Simulation summary

* orthorhombic PbO (Pnma): G0W0@r2SCAN (with r2SCAN's spin-orbit coupling added) calculated spin-orbit-corrected G0W0 minimum direct gap 2.84 eV, calculated energy of the minimum direct gap above E_g in G₀W₀ with SO coupling 0.22 eV
* monoclinic ordered ZnIn0.5Al0.5AsS (P21): G0W0@r2SCAN (with r2SCAN's spin-orbit coupling added) calculated spin-orbit-corrected G0W0 minimum direct gap 2.06 eV, calculated energy of the minimum direct gap above E_g in G₀W₀ with SO coupling 0.04 eV
* orthorhombic Cs2Ag2SiTe4 (Ibam): G0W0@r2SCAN (with r2SCAN's spin-orbit coupling added) calculated spin-orbit-corrected G0W0 minimum direct gap 2.41 eV, calculated energy of the minimum direct gap above E_g in G₀W₀ with SO coupling 0.07 eV
* Sb8O9 (R3m): G0W0@r2SCAN (with r2SCAN's spin-orbit coupling added) calculated spin-orbit-corrected G0W0 minimum direct gap 3.26 eV, calculated energy of the minimum direct gap above E_g in G₀W₀ with SO coupling 0.27 eV